Computed values

| compound | space group | system | theory | remark | result |
|---|---|---|---|---|---|
| tantalum nitride | P-62m, #189 | C_{i} migration, at the energy minimum C displaces one N atom and sits on its lattice site | PBEsol on rescaled r2SCAN geometries | not checked against measurements; the lowest interstitial has a host atom off its site, which may take a high barrier to reach; in the undisturbed crystal it would dissolve less, bind to vacancies much more strongly and perhaps move faster; a lower path may have been missed; reaching this path from the most stable site may cost more | E_m along [001] (no ZPE) 4.54 eV; ZPE-corrected migration barrier in the [001] direction (ZPE from r2SCAN) 4.54 eV |
| gaseous SiHMe(OEt)2 | - | name: diethoxy(methyl)silane (DEMS) | G0W0@ωB97X-D3(BJ)//ωB97X-D3(BJ) | - | ionisation energy of occupied level 7, counted from the highest, degenerate levels grouped 14.2 eV; ionisation energy of occupied level 8, counted from the highest, degenerate levels grouped 14.5 eV; ionisation energy of occupied level 9, counted from the highest, degenerate levels grouped 14.6 eV; ionisation energy of occupied level 10, counted from the highest, degenerate levels grouped 14.9 eV; ionisation energy of occupied level 11, counted from the highest, degenerate levels grouped 16.0 eV; ionisation energy of occupied level 12, counted from the highest, degenerate levels grouped 16.4 eV |
| amorphous ternary oxide containing gallium and zinc in a mole ratio of 2 to 1 | - | Ga atom (with a share of the trapped electrons; neighbours O at 1.86, 1.99 and 2.04 Å; nearest metal Zn at 2.56 Å; 3.43 Å from the defect) at interstitial H (charge -1; as a hydroxyl; nearest metals Ga at 2.4 Å, Ga at 2.4 Å, Ga at 2.7 Å, Zn at 2.8 Å and Ga at 3.1 Å) | r2SCAN ΔSCF | not checked against measurements; a learned potential made the glass; metals trap two of the electrons; includes a lasting rearrangement of the glass; without the cell's charged background, about 0.2 eV higher per unit of positive charge | Ga 2p core-level binding energy shift relative to the Ga average in the defect-free film -0.66 eV |
| amorphous InGaZnO_x (In/Ga/Zn molar ratio 3/1/2) | - | O atom (neighbours Ga at 1.90 Å (which has 4 O), Zn at 1.98 Å (4 O), In at 2.13 Å (5 O); 1.72 Å from the defect) at an O vacancy (charge +2; the missing O was bonded to 3 In and 1 Ga; nearest metals Ga at 2.2 Å, In at 2.3 Å, In at 2.4 Å, In at 2.5 Å and Zn at 3.2 Å) | r2SCAN with a full core hole | such values missed their lab check; a learned potential made the glass | O K-edge XAS onset shift vs. the same atom in the defect-free structure -0.10 eV; shift of the intensity-weighted mean energy of the O K-edge absorption vs. the same atom with the defect absent -0.90 eV |
| zinc-blende aluminum antimonide | - | Zn_{i} center, electrically neutral, 1x10^20 defects/cc | PBEsol (partly with r2SCAN force constants) + T-matrix and Boltzmann transport | the same calculation in r2SCAN missed its lab check | average phonon-defect scattering rate at 0.5 THz due to force-constant changes only 0.098 ns⁻¹; average phonon-defect scattering rate at 1 THz due to force-constant changes only 2.9 ns⁻¹; average phonon-defect scattering rate at 1.5 THz due to force-constant changes only 66 ns⁻¹; average phonon-defect scattering rate at 2 THz due to force-constant changes only 46 ns⁻¹; average phonon-defect scattering rate at 3 THz due to force-constant changes only 11 ns⁻¹ |
| amorphous InGaZnO_x (In/Ga/Zn molar ratio 3/2/1) | - | O atom (bonded to 2 In and 1 Ga; to 2 In, 1 Ga and 1 Zn without the defect; 2.65 Å from the defect) at an O vacancy holding one H (charge -1; as H on metal; the missing O was bonded to 1 In, 1 Ga and 1 Zn; nearest metals In at 1.7 Å, Ga at 1.8 Å, Ga at 2.7 Å, Ga at 3.1 Å and In at 3.7 Å) | DFT (r2SCAN) | not checked against measurements; a learned potential made the glass; metals trap two of the electrons, and in HSE06 such forms are almost never as stable as charge +1; includes a lasting rearrangement of the glass; without the cell's charged background, about 0.2 eV higher per unit of positive charge; with the core hole its sign may differ | initial-state contribution to the O 1s binding energy shift from the average over O atoms in the defect-free film -0.54 eV; initial-state O 1s core-level binding energy shift relative to the same atom in the defect-free structure -0.56 eV |
| dangling bond of Si3≡Si• type near the Si(001)/HfO2 interface | - | 0.7 Å into the Si from interface 2, the lower (001) face of Si against HfO2, total charge -1, reaction: Si-H + H in a bond of the channel → bare Si + H2 | r2SCAN + transition-state theory with a kT/h prefactor | one path at one site in one model; only one step of a longer route, starting from an intermediate; the products have a lower arrangement; the same calculation in HSE06 missed its lab check | log10 of the backward rate constant in s⁻¹, including ZPE correction, at 125 °C 3.5; log10 of the backward rate constant in s⁻¹, including ZPE correction, at 400 °C 7.6 |
| amorphous ternary oxide containing indium and gallium in a mole ratio of 2 to 1 | - | In atom (neighbours O at 2.04, 2.11, 2.16, 2.16, 2.25 and 2.36 Å; nearest metal In at 3.29 Å; 2.29 Å from the defect) at interstitial H (charge +1; as a hydroxyl; nearest metals In at 2.3 Å, In at 2.5 Å, In at 2.8 Å, In at 2.8 Å and In at 2.8 Å) | HSE06 on r2SCAN geometries | such values missed their lab check, which had only other elements; a learned potential made the glass; the sign means little, as η is near 1 | ¹¹⁵In quadrupolar coupling constant C_Q 307 MHz; EFG asymmetry parameter η 0.90 |
| wurtzite gallium nitride | - | (B_{Ga} + S_{N}) complex, charge +1, Cs symmetry, local vibrational mode: the 7th highest of 8, mostly of atoms other than the defect's B, in a phonon gap | DFT (r2SCAN) | - | squared amplitude of the normalised mass-weighted eigenvector on one S atom at a distance of 2.09 Å from the defect B 0.66; normalised kinetic energy distribution (KED) weight of the Ga atom contributing more to the mode out of 2 nearby 0.10; squared amplitude of the normalised mass-weighted eigenvector on one N atom at a distance of 1.60 Å from the defect B 0.04; squared amplitude of the normalized mass-weighted eigenvector on a nearby Ga atom (smaller value of 2 such atoms) 0.04; fraction of the mode's kinetic energy localized on the defect's B atom 0.03; squared amplitude of the normalised mass-weighted eigenvector on one N atom at a distance of 1.59 Å from the defect B 0.02 |
| amorphous In-Ga-Zn oxide (In:Ga:Zn = 1:4:1) | - | Ga atom (bonded to 4 O; 3.90 Å from the defect) at interstitial H (charge -1; as a hydroxyl; nearest metals Ga at 2.5 Å, Ga at 2.6 Å, In at 2.8 Å, Ga at 2.8 Å and Ga at 3.6 Å) | DFT (r2SCAN) | not checked against measurements; a learned potential made the glass; metals trap two of the electrons, and in HSE06 such forms are almost never as stable as charge +1; without the cell's charged background, about 0.2 eV higher per unit of positive charge; with the core hole its sign may differ | initial-state contribution to the Ga 1s binding energy shift from the average over Ga atoms in the defect-free film -0.28 eV; initial-state Ga 1s core-level binding energy shift relative to the same atom in the defect-free structure -0.13 eV |
| amorphous In-Zn oxide (In:Zn = 2:1) | - | O atom (bonded to 3 In and 1 Zn; 3.42 Å from the defect) at an O vacancy (charge +2; the missing O was bonded to 3 In; nearest metals In at 2.1 Å, In at 2.5 Å, In at 2.8 Å, Zn at 3.0 Å and Zn at 3.3 Å) | LAK on r2SCAN geometries | such values missed their lab check; a learned potential made the glass; includes a lasting rearrangement of the glass; the sign means little, as η is near 1 | ¹⁷O quadrupolar coupling constant C_Q 3.03 MHz |
| amorphous InGaZnO_x (In/Ga/Zn molar ratio 3/1/1) | - | In atom (bonded to 5 O; 3.76 Å from the defect) at an O vacancy holding one H (charge +1; as H on metal; the missing O was bonded to 2 In, 1 Ga and 1 Zn; nearest metals Ga at 1.7 Å, In at 2.2 Å, In at 2.3 Å, Zn at 2.7 Å and Ga at 3.2 Å) | DFT (r2SCAN) | such values missed their lab check, which had only other elements; a learned potential made the glass; includes a lasting rearrangement of the glass | ¹¹⁵In quadrupolar coupling constant C_Q 307 MHz; EFG asymmetry parameter η 0.81 |
| heavily vanadium-doped β-Ga2O3 (C2/m) with dopants occupying 8.33% of the gallium sites (3.2×10²¹ atoms/cm³) | - | charge-neutral periodic doping, site bonded to 6 oxygen atoms, cell fixed to the undoped r2SCAN lattice, no spin-orbit interaction | TASK on r2SCAN geometries | not checked against measurements | calculated mean position of the lowest majority-spin V d level in the band gap above the VBM 2.52 eV; calculated bottom of the lowest majority-spin V d level in the gap (above the valence band edge) 2.30 eV; calculated lowest majority-spin V d defect level in the band gap, top relative to the VBM 2.73 eV; occupancy of the lowest-lying majority-spin V d gap state 100 %; share on V of the lowest majority-spin V d level in the gap 87 % |
| α-cristobalite SiO2(101) surface with 4.9 OCH3 groups per nm² | - | Cl atom (bonded to C of the surface) of reacted AlCl3 (split into AlCl2 (on O) and CH3Cl (with CH3 from the slab, with no bond to the surface)), coverage 0.61 × 10¹⁴ cm⁻² | r2SCAN on r2SCAN+rVV10 geometries | other products may be lower | ground-state QTAIM charge of Cl -0.30 e; final-state Bader charge of Cl, including the core-hole charge 0.27 e; Bader electrons gained by the adsorbate upon core-hole creation (overestimates the charge transfer) 0.42 |
| TiO2(101) (anatase), bare | - | reaction AlCl3 → AlCl2* + Cl* (dissociative adsorption), cell area 1.16 nm² | HSE06-D3(BJ)//r2SCAN+rVV10 | not checked against measurements | adsorption energy E_ads of the reactant (negative = exothermic) -2.86 eV; product energy relative to the isolated reactants -2.77 eV; ΔE from the isolated reactants to the product at the lowest-energy site found -2.91 eV |
| monoclinic hafnium oxide | P21/c, #14 | (Si_{Hf} + Si_{Hf}) complex, total magnetization (μB): 1 for q = +1, 0 for q = 0 | hybrid DFT (HSE06) | such values missed their lab check | effective phonon energy ħΩ in charge state +1, along the +1/0 configuration coordinate 28 meV; reorganization energy in charge state 0, from the optimized geometry of charge state +1 1.77 eV; Huang–Rhys factor in charge state 0, starting from the geometry of charge state +1 50; effective phonon energy ħΩ in charge state 0, along the +1/0 configuration coordinate 32 meV; emission bandwidth at 0 K for electron capture by a center of charge +1 0.66 eV |
| zircon (ZrSiO4) | - | H_{i} center, charge 0, spin 1/2, about C1 symmetry, nucleus: Si with 4 O at 1.60 to 1.69 Å, 3.87 Å from the atom with the most spin | r2SCAN on HSE06 geometries | this charge is never the stable one | spin density integrated over the atom's Voronoi cell 0.001 electrons |
| a 3-atom Bi cluster on 4H-SiC(0001), with one H on each top Si atom | - | unreacted with the surface | DFT-PBEsol | the same calculation in r2SCAN+rVV10 missed its lab check | flat-lying to heaped or upright conversion energy 0.05 eV |
| RuAl | Pm-3m | rearranged defect that began as N on Al's site | r2SCAN + defect scattering theory | not checked against measurements; a host atom left its site as it relaxed | residual resistivity per atomic percent in the dilute limit 15.7 μΩ cm per at.% |
| HfH(NH2)F* → HfHF* + NH2* on Hf/N-terminated HfN(100) | - | - | harmonic transition-state theory on RPBE//rev-vdW-DF2 | - | log10 of the forward rate constant in s⁻¹ at 200 °C 0.6; log10 of the forward rate constant in s⁻¹ at 300 °C 2.8; log10 of the forward rate constant in s⁻¹ at 400 °C 4.3; base-10 logarithm of the per-site reverse rate constant in s⁻¹ at 300 °C and unit coverages 9.8 |
| regular carbon-carbon bond close to the polar-face 4H-SiC/SiO2 interface in model 4 | - | 1.1 Å into the 4H-SiC from interface 1, the Si face, (0001), of 4H-SiC against SiO2, total charge 0, reaction: C-C + H2O → C-OH + H-C | DFT (r2SCAN) | one path at one site in one model; not checked against measurements | E_TS − E(site⁰) − E(H2O, gas) 3.20 eV; relative energy of the final state (zero: separated neutral site and H2O gas molecule) 1.24 eV |
| In-P bond breaking by HF(aq) in InP modeled as an In(OH)2(H2O)-PH2 cluster | - | explicit solvation +1 H₂O, etchant 1 mol·L⁻¹, initial binding of the incoming group at the metal | LC-ωPBE-D3(BJ)/SMD//B3LYP-D4 | this method missed its lab check; includes the metal's uptake of water; the metal may hold too few waters | relative free energy of the product complex (PC) at 25 °C, with the sum of the isolated reactants set to zero 4.3 kJ/mol |
| amorphous In-Ga oxide (In:Ga = 3:1) | - | O atom (bonded to 3 In; 3.74 Å from the defect) at interstitial H (charge +1; as a hydroxyl; nearest metals Ga at 2.5 Å, In at 2.6 Å, In at 2.9 Å, In at 3.0 Å and In at 3.1 Å) | LAK on r2SCAN geometries | such values missed their lab check; a learned potential made the glass | ¹⁷O quadrupolar coupling constant C_Q 4.34 MHz |
| MgO | Fm-3m | vacancy of O, net spin 0 μB at charge +2 and 1 μB at charge +1 | hybrid DFT (HSE06) | - | (+2/+1) double donor level above the valence band 2.56 eV; (+2/+1) double donor level below the conduction band 3.98 eV |